Relaxed structures from a DFT study of As on Ga's site near the interface of pseudomorphic In0.5Ga0.5As on InP(001)

They can include metastable forms and reference structures, such as a clean host or a free molecule. Learned potentials proposed many of the starting structures, and made any amorphous part.

A periodic cell (As57Ga23In72P40, charge +2), relaxed in HSE06:
192
Lattice="11.8138 0 0 0 11.8138 0 0 0 35.5036" pbc="T T T"
As 4.376 1.566 0.747
As 10.282 1.565 0.746
As 1.53 4.341 0.746
As 7.437 4.341 0.747
As 4.375 7.472 0.746
As 10.282 7.473 0.747
As 1.53 10.248 0.747
As 7.437 10.248 0.746
In -0.001 0 2.182
In 5.907 0 2.182
Ga 2.953 2.954 2.216
Ga 8.861 2.954 2.216
In 0 5.908 2.181
In 5.906 5.907 2.182
Ga 2.953 8.86 2.216
Ga 8.859 8.861 2.216
As 1.597 1.46 3.67
As 7.505 1.458 3.672
As 4.309 4.448 3.672
As 10.217 4.448 3.67
As 1.597 7.366 3.672
As 7.503 7.366 3.67
As 4.309 10.355 3.67
As 10.214 10.356 3.672
Ga 2.953 0.001 5.14
Ga 8.86 0.001 5.146
In 0.002 2.955 5.112
In 5.908 2.953 5.112
Ga 2.953 5.908 5.144
Ga 8.86 5.907 5.139
In -0.001 8.862 5.112
In 5.905 8.86 5.112
As 4.322 1.48 6.603
As 10.233 1.484 6.607
As 1.584 4.427 6.608
As 7.492 4.428 6.603
As 4.322 7.388 6.608
As 10.228 7.387 6.603
As 1.584 10.335 6.603
As 7.487 10.331 6.607
In 0.006 0.004 8.065
Ga 2.958 2.954 8.054
Ga 8.863 2.959 8.053
In 5.908 5.905 8.065
In 11.813 5.91 8.065
Ga 2.949 8.862 8.054
Ga 8.858 8.856 8.053
In 5.901 11.812 8.065
As 1.601 1.481 9.546
As 7.499 1.482 9.531
As 4.317 4.427 9.541
As 10.221 4.435 9.548
As 1.59 7.389 9.541
As 7.5 7.38 9.547
As 4.306 10.335 9.546
As 10.222 10.333 9.531
Ga 2.953 0.001 11.004
Ga 8.86 0.001 10.967
In 0.014 2.968 10.99
In 5.913 2.952 10.991
Ga 2.953 5.908 10.985
Ga 8.86 5.908 11.007
In 5.892 8.847 10.99
In 11.808 8.864 10.991
As 4.339 1.475 12.488
As 10.236 1.464 12.454
As 1.591 4.447 12.478
As 7.488 4.421 12.495
As 4.316 7.368 12.479
As 10.232 7.394 12.496
As 1.568 10.341 12.488
As 7.484 10.351 12.453
In 0.028 0.061 13.947
Ga 2.968 2.967 13.907
Ga 8.928 2.967 13.893
Ga 2.939 8.848 13.907
Ga 8.792 8.848 13.893
In 5.879 11.755 13.947
In 0.008 5.915 13.957
In 5.899 5.901 13.957
As 1.625 1.514 15.416
As 7.495 1.493 15.423
As 4.321 4.398 15.418
As 10.221 4.418 15.414
As 1.585 7.418 15.418
As 7.499 7.398 15.414
As 4.282 10.302 15.416
As 10.225 10.323 15.423
Ga 2.953 0 16.858
As 8.859 0 16.875
In 0.029 2.98 16.864
Ga 2.952 5.907 16.851
Ga 8.86 5.907 16.854
In 5.877 8.833 16.865
In 5.88 2.972 16.978
In 0.025 8.843 16.978
As 10.277 1.387 18.344
As 7.444 4.542 18.35
As 10.275 7.272 18.35
As 7.441 10.427 18.345
As 4.348 1.381 18.357
As 1.536 4.522 18.355
As 4.369 7.292 18.356
As 1.557 10.433 18.357
In 2.945 2.96 19.931
In 8.802 2.98 19.946
In 8.916 8.833 19.946
In 2.96 8.853 19.931
In 5.885 0.058 19.991
In 0.008 5.902 19.973
In 5.897 5.911 19.973
In 0.019 11.755 19.991
P 1.452 1.501 21.396
P 7.379 1.499 21.432
P 4.433 4.41 21.409
P 10.348 4.396 21.396
P 1.472 7.403 21.409
P 7.371 7.418 21.396
P 4.453 10.312 21.396
P 10.339 10.314 21.432
In 2.952 0 22.869
In 8.859 0 22.91
In 11.809 2.95 22.927
In 5.894 2.965 22.933
In 2.952 5.907 22.887
In 8.86 5.906 22.871
In 0.01 8.848 22.933
In 5.91 8.863 22.927
P 4.417 1.467 24.353
P 10.333 1.471 24.367
P 1.48 4.436 24.355
P 7.39 4.444 24.354
P 4.425 7.377 24.356
P 10.329 7.369 24.353
P 1.488 10.346 24.353
P 7.386 10.342 24.367
In 5.9 0.001 25.849
In 2.95 2.953 25.846
In 8.857 2.958 25.848
In 5.907 5.91 25.847
In 11.812 5.903 25.847
In 2.956 8.86 25.846
In 8.862 8.854 25.849
In 0.005 11.811 25.848
P 1.476 1.476 27.306
P 7.379 1.478 27.301
P 4.431 4.43 27.3
P 10.337 4.43 27.305
P 1.474 7.383 27.3
P 7.382 7.383 27.305
P 4.43 10.337 27.306
P 10.34 10.335 27.301
In 2.953 0 28.791
In 8.86 0 28.783
In 5.905 2.954 28.787
In 11.812 2.952 28.788
In 2.953 5.907 28.785
In 8.86 5.906 28.79
In 0 8.859 28.787
In 5.907 8.86 28.788
P 4.425 1.484 30.249
P 10.33 1.482 30.247
P 1.481 4.423 30.248
P 7.387 4.422 30.249
P 4.424 7.39 30.248
P 10.332 7.391 30.249
P 1.481 10.329 30.249
P 7.389 10.331 30.247
In 5.907 0 31.708
In 11.812 -0.001 31.708
In 2.953 2.954 31.746
In 8.859 2.952 31.745
In 0 5.906 31.708
In 5.906 5.907 31.708
In 2.953 8.86 31.746
In 8.86 8.861 31.745
P 1.47 1.455 33.195
P 7.377 1.455 33.196
P 4.435 4.452 33.196
P 10.342 4.451 33.195
P 1.47 7.362 33.196
P 7.377 7.362 33.195
P 4.435 10.358 33.195
P 10.342 10.358 33.196
In 0 2.953 34.646
In 5.906 2.953 34.646
In -0.001 8.86 34.646
In 5.906 8.86 34.646
In 2.953 0 34.695
In 8.86 0 34.695
In 2.953 5.907 34.695
In 8.86 5.907 34.694

A periodic cell (As57Ga23In72P40, charge +1, net moment 1 μB), relaxed in HSE06:
192
Lattice="11.8138 0 0 0 11.8138 0 0 0 35.5036" pbc="T T T"
As 4.375 1.565 0.746
As 10.282 1.566 0.746
As 1.53 4.341 0.746
As 7.437 4.342 0.745
As 4.376 7.473 0.746
As 10.282 7.472 0.745
As 1.53 10.248 0.745
As 7.437 10.248 0.746
In 0 0 2.184
In 5.906 0 2.184
Ga 2.953 2.953 2.217
Ga 8.86 2.954 2.217
In -0.001 5.907 2.184
In 5.907 5.907 2.184
Ga 2.953 8.861 2.217
Ga 8.86 8.86 2.217
As 1.597 1.46 3.669
As 7.503 1.461 3.668
As 4.309 4.447 3.669
As 10.216 4.447 3.669
As 1.597 7.367 3.669
As 7.504 7.367 3.669
As 4.309 10.354 3.669
As 10.216 10.354 3.668
Ga 2.953 0 5.145
Ga 8.86 0 5.141
In 0 2.954 5.116
In 5.906 2.954 5.117
Ga 2.953 5.907 5.143
Ga 8.86 5.907 5.144
In 0 8.86 5.117
In 5.906 8.86 5.116
As 4.322 1.479 6.603
As 10.229 1.478 6.6
As 1.584 4.428 6.602
As 7.49 4.428 6.603
As 4.322 7.386 6.602
As 10.229 7.386 6.603
As 1.584 10.335 6.603
As 7.491 10.336 6.6
In -0.001 0.001 8.069
In 5.906 0 8.069
Ga 2.953 2.955 8.057
Ga 8.861 2.952 8.054
In 0 5.907 8.07
In 5.905 5.907 8.07
Ga 2.953 8.859 8.057
Ga 8.859 8.862 8.054
As 1.591 1.483 9.537
As 7.498 1.482 9.537
As 4.314 4.425 9.538
As 10.223 4.421 9.535
As 1.592 7.389 9.538
As 7.497 7.393 9.535
As 4.315 10.331 9.537
As 10.221 10.332 9.537
Ga 2.953 0 10.986
Ga 8.86 0 10.986
In 0.002 2.956 11.005
In 5.907 2.953 11.002
Ga 2.953 5.907 10.992
Ga 8.86 5.907 10.98
In -0.001 8.861 11.002
In 5.904 8.858 11.005
As 4.319 1.467 12.471
As 10.227 1.463 12.473
As 1.585 4.444 12.475
As 7.486 4.451 12.468
As 4.321 7.371 12.475
As 10.234 7.363 12.468
As 1.586 10.347 12.471
As 7.492 10.351 12.473
Ga 2.955 2.958 13.909
Ga 8.882 2.981 13.889
Ga 8.838 8.832 13.888
Ga 2.951 8.857 13.909
In 0.021 0.021 13.952
In 0.004 5.908 13.966
In 5.902 5.906 13.966
In 5.885 11.792 13.952
As 1.607 1.506 15.417
As 7.44 1.573 15.382
As 4.304 4.407 15.41
As 10.214 4.408 15.415
As 1.602 7.407 15.41
As 7.505 7.406 15.415
As 10.28 10.241 15.382
As 4.299 10.308 15.417
Ga 2.953 5.907 16.847
Ga 2.953 0 16.857
As 8.86 0 16.858
In 0.01 2.965 16.891
Ga 8.86 5.907 16.855
In 5.896 8.849 16.891
In 5.869 2.99 16.955
In 0.037 8.825 16.955
As 4.356 1.383 18.354
As 10.285 1.403 18.393
As 1.537 4.522 18.35
As 7.442 4.539 18.353
As 4.369 7.292 18.35
As 10.277 7.276 18.353
As 1.549 10.432 18.354
As 7.434 10.412 18.392
In 2.947 2.957 19.922
In 8.819 2.983 19.948
In 8.9 8.832 19.948
In 2.959 8.857 19.922
In 5.885 0.039 19.988
In 0.005 5.9 19.967
In 5.9 5.914 19.967
In 0.02 11.775 19.988
P 1.465 1.5 21.411
P 7.376 1.501 21.43
P 4.434 4.41 21.409
P 10.346 4.408 21.414
P 1.472 7.404 21.409
P 7.373 7.406 21.414
P 4.44 10.314 21.41
P 10.344 10.314 21.43
In 2.953 0 22.878
In 8.86 0 22.895
In 5.897 2.963 22.925
In 11.811 2.951 22.921
In 2.953 5.907 22.878
In 8.86 5.907 22.882
In 0.009 8.851 22.925
In 5.908 8.863 22.921
P 4.421 1.47 24.361
P 10.332 1.47 24.367
P 1.481 4.437 24.359
P 7.388 4.44 24.363
P 4.425 7.377 24.359
P 10.331 7.375 24.363
P 1.485 10.345 24.361
P 7.387 10.344 24.367
In 5.904 0.002 25.845
In 2.95 2.954 25.843
In 8.858 2.955 25.845
In 0 5.905 25.844
In 5.905 5.909 25.843
In 2.955 8.86 25.843
In 8.861 8.859 25.845
In 0.002 11.812 25.845
P 1.475 1.477 27.307
P 7.38 1.478 27.307
P 4.43 4.431 27.305
P 10.338 4.43 27.307
P 1.475 7.383 27.305
P 7.382 7.384 27.307
P 4.431 10.337 27.307
P 10.339 10.337 27.307
In 2.953 0 28.786
In 8.86 0 28.785
In -0.001 2.953 28.785
In 5.905 2.955 28.785
In 2.953 5.907 28.785
In 8.86 5.907 28.786
In 0 8.859 28.785
In 5.907 8.861 28.785
P 1.481 4.423 30.25
P 4.424 7.391 30.25
P 7.388 10.33 30.25
P 4.424 1.484 30.25
P 10.331 1.484 30.25
P 7.388 4.423 30.25
P 10.332 7.391 30.25
P 1.481 10.33 30.25
In -0.001 0 31.707
In 5.907 0 31.707
In 2.953 2.954 31.745
In 8.859 2.953 31.744
In 0 5.907 31.707
In 5.906 5.907 31.707
In 2.953 8.86 31.745
In 8.86 8.861 31.744
P 1.47 1.455 33.196
P 7.377 1.455 33.196
P 4.435 4.452 33.196
P 10.342 4.452 33.196
P 1.47 7.362 33.196
P 7.377 7.362 33.196
P 4.436 10.359 33.196
P 10.342 10.359 33.196
In -0.001 2.953 34.647
In 5.906 2.954 34.647
In 0 8.86 34.647
In 5.906 8.861 34.647
In 2.953 0 34.695
In 8.86 0 34.696
In 2.953 5.907 34.696
In 8.86 5.907 34.695

A periodic cell (As57Ga23In72P40), relaxed in HSE06:
192
Lattice="11.8138 0 0 0 11.8138 0 0 0 35.5036" pbc="T T T"
As 4.371 1.561 0.741
As 10.278 1.561 0.742
As 1.526 4.338 0.742
As 7.433 4.339 0.741
As 4.372 7.468 0.742
As 10.278 7.467 0.741
As 1.527 10.245 0.741
As 7.433 10.245 0.742
Ga 2.949 2.949 2.215
Ga 8.855 2.951 2.215
In 5.904 5.904 2.183
In 11.808 5.903 2.183
Ga 2.95 8.857 2.215
Ga 8.856 8.855 2.215
In 5.901 11.81 2.183
In 11.811 11.81 2.183
As 1.593 1.456 3.665
As 7.498 1.459 3.661
As 4.306 4.442 3.662
As 10.211 4.443 3.665
As 1.593 7.364 3.662
As 7.501 7.363 3.665
As 10.214 10.347 3.661
As 4.305 10.35 3.665
In 11.809 2.949 5.117
In 5.901 2.95 5.118
Ga 2.949 5.903 5.138
Ga 8.856 5.903 5.146
In 5.903 8.857 5.117
In 11.811 8.856 5.118
Ga 2.949 11.81 5.146
Ga 8.856 11.81 5.132
As 4.317 1.475 6.6
As 10.222 1.467 6.589
As 1.581 4.427 6.592
As 7.485 4.425 6.599
As 4.317 7.379 6.592
As 10.227 7.381 6.599
As 1.581 10.331 6.6
As 7.49 10.338 6.589
Ga 8.855 2.941 8.05
Ga 2.945 2.953 8.056
In -0.001 5.901 8.073
In 5.899 5.905 8.073
Ga 2.953 8.854 8.056
Ga 8.857 8.865 8.05
In 5.908 11.811 8.07
In 11.804 11.809 8.071
As 1.578 1.483 9.525
As 7.494 1.48 9.538
As 4.308 4.421 9.532
As 10.221 4.403 9.517
As 1.59 7.386 9.532
As 7.491 7.402 9.517
As 4.32 10.323 9.525
As 10.218 10.326 9.538
Ga 8.856 5.903 10.947
In 11.802 2.942 11.015
In 5.897 2.951 11.012
Ga 2.949 5.903 10.996
In 0.001 8.855 11.012
In 5.91 8.864 11.015
Ga 2.949 11.81 10.967
Ga 8.856 11.81 10.998
As 7.481 4.476 12.437
As 10.231 7.33 12.436
As 4.3 1.456 12.454
As 10.216 1.457 12.487
As 1.575 4.438 12.469
As 4.323 7.369 12.47
As 7.496 10.349 12.486
As 1.599 10.35 12.454
Ga 2.941 2.945 13.909
Ga 8.836 2.994 13.878
Ga 8.875 8.812 13.877
Ga 2.958 8.861 13.909
In 5.89 0.013 13.957
In 5.902 5.906 13.972
In 11.81 5.9 13.972
In 0.008 11.793 13.958
As 10.304 10.177 15.35
As 1.585 1.495 15.415
As 7.407 1.628 15.351
As 4.286 4.41 15.401
As 10.205 4.397 15.412
As 1.613 7.397 15.401
As 7.507 7.41 15.411
As 4.312 10.311 15.415
Ga 2.95 5.904 16.841
As 8.857 11.811 16.846
In 11.801 2.947 16.914
In 5.861 2.995 16.927
Ga 8.856 5.903 16.853
In 0.038 8.811 16.926
In 5.912 8.861 16.913
Ga 2.949 11.81 16.852
As 4.362 1.38 18.347
As 1.534 4.518 18.343
As 4.365 7.289 18.342
As 1.537 10.427 18.348
As 10.285 1.412 18.436
As 7.437 4.531 18.352
As 10.275 7.276 18.352
As 7.428 10.397 18.434
In 2.945 2.949 19.91
In 2.954 8.857 19.909
In 5.879 0.017 19.986
In 8.831 2.986 19.951
In 0 5.894 19.957
In 5.899 5.913 19.958
In 8.882 8.821 19.95
In 0.019 11.791 19.986
P 1.476 1.496 21.424
P 7.368 1.499 21.427
P 4.43 4.406 21.405
P 10.342 4.419 21.431
P 1.468 7.401 21.405
P 7.37 7.389 21.431
P 4.422 10.311 21.423
P 10.344 10.308 21.427
In 11.81 2.948 22.912
In 5.894 2.957 22.916
In 2.949 5.903 22.867
In 8.856 5.904 22.894
In 0.004 8.849 22.916
In 5.901 8.858 22.912
In 2.949 11.81 22.887
In 8.856 11.81 22.879
P 4.421 1.468 24.369
P 10.328 1.466 24.364
P 1.479 4.435 24.361
P 7.382 4.431 24.371
P 4.419 7.371 24.361
P 10.33 7.376 24.372
P 1.477 10.339 24.369
P 7.384 10.341 24.364
In 8.855 2.946 25.84
In 2.947 2.952 25.839
In 5.9 5.905 25.839
In 11.812 5.902 25.839
In 2.95 8.854 25.839
In 8.856 8.86 25.84
In 5.904 11.811 25.84
In 11.808 11.809 25.84
P 1.47 1.473 27.307
P 7.378 1.472 27.311
P 4.426 4.427 27.309
P 10.334 4.426 27.306
P 1.472 7.379 27.309
P 7.377 7.381 27.306
P 4.428 10.333 27.307
P 10.333 10.334 27.311
In 11.809 2.949 28.78
In 5.902 2.95 28.78
In 2.949 5.903 28.783
In 8.856 5.903 28.779
In 5.903 8.857 28.78
In 11.81 8.856 28.78
In 2.949 11.81 28.78
In 8.856 11.81 28.784
P 4.42 1.48 30.249
P 1.477 4.419 30.25
P 7.384 4.42 30.249
P 4.421 7.387 30.25
P 10.327 7.386 30.249
P 1.478 10.326 30.249
P 10.328 1.48 30.251
P 7.384 10.326 30.251
In 2.949 2.949 31.741
In 8.855 2.95 31.741
In 5.902 5.903 31.704
In 11.809 5.903 31.704
In 2.949 8.857 31.741
In 8.856 8.856 31.741
In 5.902 11.81 31.704
In 11.809 11.81 31.704
P 1.466 1.451 33.193
P 7.373 1.452 33.194
P 4.431 4.448 33.193
P 10.338 4.448 33.193
P 1.467 7.358 33.193
P 7.373 7.358 33.193
P 4.431 10.355 33.193
P 10.338 10.354 33.194
In 5.902 2.95 34.644
In 11.809 2.949 34.644
In 5.902 8.857 34.644
In 11.809 8.856 34.644
In 2.949 5.903 34.693
In 8.856 5.903 34.692
In 2.949 11.81 34.692
In 8.856 11.81 34.693

A periodic cell (As57Ga23In72P40, charge -1, net moment 1 μB), relaxed in HSE06:
192
Lattice="11.8138 0 0 0 11.8138 0 0 0 35.5036" pbc="T T T"
As 4.373 1.566 0.742
As 10.281 1.567 0.744
As 1.528 4.343 0.744
As 7.436 4.345 0.742
As 4.375 7.473 0.744
As 10.281 7.472 0.742
As 7.435 10.25 0.744
As 1.53 10.251 0.742
In 0.001 0.003 2.186
In 5.904 0.003 2.186
Ga 2.952 2.955 2.218
Ga 8.859 2.959 2.216
In 5.908 5.911 2.187
In 11.811 5.909 2.187
Ga 2.953 8.865 2.218
Ga 8.86 8.861 2.217
As 1.596 1.465 3.668
As 7.499 1.47 3.659
As 4.309 4.449 3.662
As 10.213 4.451 3.667
As 1.595 7.374 3.662
As 7.504 7.372 3.667
As 4.307 10.358 3.667
As 10.217 10.354 3.661
Ga 8.858 0.008 5.13
In 5.904 2.96 5.124
In 11.811 2.959 5.124
Ga 2.953 5.913 5.139
In 0.001 8.866 5.123
In 5.907 8.867 5.124
Ga 2.953 0.006 5.152
Ga 8.86 5.913 5.152
As 4.321 1.485 6.602
As 10.222 1.476 6.587
As 1.585 4.441 6.591
As 7.487 4.437 6.601
As 4.319 7.388 6.592
As 10.23 7.394 6.6
As 1.583 10.342 6.602
As 7.492 10.358 6.586
Ga 8.861 8.888 8.05
In 5.912 0.011 8.082
In 11.804 0.007 8.077
Ga 8.857 2.949 8.055
Ga 2.949 2.968 8.06
In 0.005 5.916 8.079
In 5.901 5.918 8.081
Ga 2.957 8.864 8.063
As 1.577 1.5 9.518
As 7.495 1.495 9.546
As 4.31 4.433 9.535
As 10.227 4.413 9.509
As 1.594 7.4 9.537
As 7.488 7.434 9.504
As 4.323 10.334 9.526
As 10.223 10.338 9.542
Ga 8.856 5.928 10.919
Ga 2.945 0.01 10.966
Ga 8.861 0.01 11.012
In 5.893 2.961 11.031
In 11.809 2.96 11.023
Ga 2.954 5.917 11.008
In 0.005 8.868 11.029
In 5.914 8.882 11.033
As 7.477 4.529 12.403
As 10.236 7.32 12.422
As 4.286 1.46 12.452
As 10.219 1.485 12.487
As 1.581 4.454 12.479
As 4.324 7.385 12.48
As 1.603 10.37 12.46
As 7.502 10.364 12.497
Ga 8.845 3.074 13.847
Ga 2.94 2.95 13.926
Ga 8.883 8.798 13.867
Ga 2.966 8.886 13.932
In 0.024 0.02 13.969
In 5.901 0.044 13.972
In 0.004 5.915 13.992
In 5.906 5.921 13.991
As 7.419 1.711 15.266
As 10.333 10.158 15.302
As 1.582 1.522 15.446
As 4.292 4.413 15.412
As 10.227 4.405 15.425
As 1.609 7.422 15.419
As 7.506 7.427 15.426
As 4.338 10.32 15.431
As 8.548 11.505 16.494
Ga 2.921 5.883 16.848
Ga 2.959 0.002 16.856
In 5.901 3.006 16.928
Ga 8.861 5.91 16.854
In 11.717 2.872 16.993
In 0.041 8.843 16.965
In 5.904 8.849 16.972
As 10.121 1.245 18.291
As 4.397 1.375 18.347
As 1.509 4.482 18.335
As 7.471 4.528 18.373
As 4.336 7.255 18.353
As 10.277 7.283 18.368
As 1.541 10.461 18.375
As 7.422 10.314 18.506
In 11.763 0.059 19.932
In 2.95 2.934 19.898
In 8.917 2.917 19.896
In 2.949 8.858 19.91
In 0.004 5.88 19.955
In 5.905 5.896 19.956
In 8.876 8.79 20.012
In 5.902 11.801 19.996
P 1.475 1.485 21.418
P 7.384 1.504 21.419
P 4.431 4.392 21.408
P 10.342 4.406 21.431
P 1.468 7.394 21.411
P 4.416 10.305 21.438
P 10.367 10.311 21.43
P 7.365 7.346 21.472
In 0.007 2.945 22.899
In 5.904 2.942 22.904
In 2.953 5.895 22.86
In 8.861 5.868 22.908
In 0.007 8.85 22.912
In 5.901 8.85 22.912
In 2.938 11.803 22.882
In 8.859 11.803 22.86
P 4.422 1.46 24.369
P 10.333 1.46 24.361
P 1.483 4.43 24.366
P 7.379 4.408 24.39
P 4.419 7.363 24.369
P 10.334 7.368 24.374
P 1.478 10.33 24.384
P 7.388 10.337 24.365
In 2.953 2.946 25.832
In 8.863 2.93 25.841
In 0.002 5.898 25.835
In 5.902 5.897 25.838
In 2.954 8.847 25.84
In 8.86 8.854 25.833
In 5.907 11.806 25.832
In 11.806 11.806 25.836
P 1.473 1.47 27.309
P 7.38 1.461 27.318
P 4.427 4.422 27.315
P 10.338 4.42 27.31
P 1.474 7.374 27.316
P 7.38 7.377 27.309
P 4.432 10.329 27.311
P 10.334 10.331 27.315
In 0 2.947 28.778
In 5.906 2.946 28.778
In 2.952 5.899 28.783
In 8.86 5.9 28.776
In 5.907 8.854 28.779
In 11.812 8.854 28.778
In 2.952 11.808 28.776
In 8.858 11.804 28.786
P 4.423 1.478 30.253
P 10.331 1.479 30.254
P 1.479 4.417 30.255
P 7.388 4.418 30.252
P 4.424 7.386 30.254
P 10.329 7.385 30.252
P 1.48 10.325 30.252
P 7.386 10.322 30.258
In 2.953 2.949 31.741
In 8.86 2.95 31.741
In 5.907 5.903 31.703
In 11.812 5.904 31.704
In 2.953 8.857 31.74
In 8.86 8.855 31.742
In 0 11.81 31.704
In 5.905 11.81 31.705
P 1.469 1.453 33.196
P 7.376 1.453 33.196
P 4.434 4.449 33.196
P 10.341 4.449 33.196
P 1.469 7.36 33.196
P 7.376 7.359 33.196
P 4.434 10.356 33.196
P 10.341 10.356 33.196
In -0.001 2.953 34.646
In 5.906 2.953 34.646
In 0 8.86 34.646
In 5.906 8.86 34.646
In 2.952 -0.001 34.693
In 8.86 0 34.695
In 2.953 5.906 34.695
In 8.86 5.906 34.693

A periodic cell (As57Ga23In72P40, charge -1, net moment 1 μB), relaxed in HSE06:
192
Lattice="11.8138 0 0 0 11.8138 0 0 0 35.5036" pbc="T T T"
As 4.374 1.565 0.744
As 10.283 1.566 0.745
As 1.53 4.342 0.745
As 7.437 4.343 0.743
As 4.376 7.472 0.745
As 10.282 7.47 0.743
As 1.532 10.249 0.744
As 7.437 10.248 0.745
In 0.002 0.001 2.185
In 5.904 0 2.186
Ga 2.952 2.952 2.218
Ga 8.859 2.956 2.217
In 5.908 5.908 2.187
In 11.812 5.906 2.187
Ga 2.953 8.862 2.218
Ga 8.86 8.858 2.217
As 1.597 1.46 3.667
As 7.501 1.465 3.658
As 4.31 4.445 3.661
As 10.214 4.446 3.667
As 1.596 7.369 3.661
As 7.505 7.368 3.667
As 10.219 10.349 3.658
As 4.308 10.354 3.667
Ga 8.86 0 5.127
In 5.905 2.953 5.121
In 11.812 2.953 5.123
Ga 2.953 5.907 5.137
In 0.001 8.86 5.121
In 5.907 8.861 5.123
Ga 2.953 0 5.15
Ga 8.86 5.907 5.15
As 4.323 1.478 6.6
As 10.224 1.465 6.583
As 1.586 4.434 6.589
As 7.488 4.428 6.598
As 4.319 7.38 6.589
As 10.231 7.386 6.598
As 1.583 10.335 6.6
As 7.496 10.348 6.583
Ga 8.858 2.937 8.049
Ga 8.861 8.876 8.049
In 5.915 0.002 8.075
Ga 2.95 2.959 8.058
In 0.006 5.907 8.075
In 5.899 5.906 8.075
Ga 2.956 8.854 8.058
In 11.804 11.811 8.075
As 1.579 1.491 9.515
As 7.496 1.486 9.541
As 4.31 4.424 9.534
As 10.229 4.398 9.501
As 1.595 7.39 9.534
As 7.49 7.415 9.501
As 4.326 10.323 9.515
As 10.224 10.327 9.541
Ga 8.86 5.907 10.912
Ga 2.953 0 10.953
Ga 8.86 0 11.005
In -0.001 2.953 11.019
In 5.897 2.955 11.027
Ga 2.953 5.907 11.009
In 0.008 8.858 11.027
In 5.906 8.861 11.019
As 4.285 1.456 12.446
As 7.48 4.515 12.409
As 10.239 7.298 12.409
As 1.62 10.357 12.446
As 10.224 1.471 12.479
As 1.581 4.444 12.482
As 4.324 7.37 12.482
As 7.495 10.343 12.478
Ga 8.851 3.048 13.843
Ga 8.867 8.764 13.842
In 0.035 0.001 13.946
Ga 2.941 2.943 13.932
Ga 2.964 8.87 13.932
In 5.87 11.812 13.945
In 0.001 5.904 13.995
In 5.904 5.91 13.995
As 7.398 1.667 15.238
As 10.32 10.145 15.238
As 1.576 1.51 15.441
As 4.303 4.396 15.424
As 10.219 4.393 15.427
As 1.602 7.418 15.424
As 7.501 7.421 15.427
As 4.329 10.303 15.441
As 8.86 0.001 16.506
Ga 2.953 0 16.862
In 5.902 2.967 16.946
Ga 2.953 5.907 16.853
Ga 8.86 5.907 16.858
In 0.004 8.847 16.946
In 11.758 2.91 16.99
In 5.962 8.904 16.989
As 1.535 4.516 18.346
As 4.371 7.299 18.346
As 4.386 1.359 18.366
As 10.205 1.366 18.421
As 7.463 4.522 18.373
As 10.257 7.293 18.373
As 7.516 10.45 18.419
As 1.519 10.455 18.366
In 2.956 2.945 19.906
In 2.95 8.87 19.906
In 11.795 0.038 19.99
In 8.89 2.977 19.979
In 0.002 5.905 19.956
In 5.904 5.91 19.956
In 8.83 8.838 19.978
In 5.926 11.777 19.989
P 1.492 1.501 21.441
P 7.367 1.509 21.438
P 4.434 4.406 21.413
P 1.472 7.409 21.413
P 4.415 10.314 21.44
P 10.353 10.306 21.438
P 10.354 4.451 21.466
P 7.366 7.364 21.465
In 2.953 0.001 22.898
In 8.86 0 22.868
In 0.009 2.958 22.913
In 5.899 2.956 22.919
In 2.953 5.907 22.864
In 8.86 5.908 22.926
In 0.007 8.859 22.919
In 5.898 8.857 22.912
P 4.426 1.473 24.388
P 10.334 1.471 24.368
P 1.487 4.443 24.375
P 7.381 4.425 24.395
P 4.419 7.372 24.375
P 10.338 7.39 24.396
P 1.48 10.342 24.388
P 7.386 10.344 24.368
In 5.911 0 25.842
In 11.808 0.001 25.842
In 8.861 2.943 25.845
In 2.953 2.958 25.845
In 0.004 5.908 25.846
In 5.902 5.907 25.846
In 2.953 8.857 25.845
In 8.858 8.872 25.845
P 1.472 1.478 27.317
P 7.384 1.471 27.325
P 4.429 4.432 27.325
P 10.339 4.428 27.316
P 1.477 7.383 27.325
P 7.381 7.387 27.316
P 4.433 10.336 27.317
P 10.335 10.344 27.325
In 2.953 0 28.781
In 8.86 0 28.795
In -0.001 2.954 28.785
In 5.907 2.953 28.784
In 2.953 5.907 28.791
In 8.86 5.907 28.78
In 5.907 8.861 28.785
In 11.812 8.862 28.784
P 4.424 1.483 30.257
P 10.333 1.486 30.263
P 1.48 4.422 30.261
P 7.389 4.424 30.257
P 4.426 7.392 30.261
P 10.33 7.391 30.257
P 1.482 10.331 30.257
P 7.387 10.328 30.263
In 0.001 0 31.709
In 5.905 0 31.709
In 2.953 2.953 31.745
In 8.86 2.956 31.746
In 5.907 5.907 31.707
In 11.812 5.908 31.707
In 2.953 8.862 31.745
In 8.86 8.859 31.746
P 1.471 1.456 33.2
P 7.377 1.456 33.2
P 4.435 4.452 33.199
P 10.342 4.453 33.2
P 1.47 7.362 33.199
P 7.377 7.362 33.2
P 4.435 10.359 33.2
P 10.342 10.358 33.2
In 0 2.954 34.648
In 5.906 2.954 34.648
In 0 8.86 34.648
In 5.906 8.86 34.647
In 2.953 0 34.695
In 8.86 0 34.697
In 2.953 5.907 34.697
In 8.86 5.907 34.695
